Computed values

compound; space group; functional; ¹¹⁹Sn Mössbauer quadrupole splitting ΔEQ [mm/s]
ordered Sn0.5Si0.5F3; R-3m, #166; r2SCAN; 0.15